Computed values

Formula & System & Theory & Remark & Reduction of the lattice thermal conductivity at 300 K [%] & Added thermal resistivity at 300 K [m K/kW] \\
\hline
beta-silicon carbide & Cu$_{C}$, charge +3, Cu relaxed off the site, like an interstitial beside a vacancy, no free-carrier scattering, 1e20 defects/cm³ & PBEsol (partly with r²SCAN force constants) + T-matrix and Boltzmann transport & the same calculation in r2SCAN missed its lab check on dopants that give free carriers; the defect's scattering is probably a little low; may not be converged in the phonon mesh; from a small supercell, whose images affect the defect strongly & 67 & 4.2 \\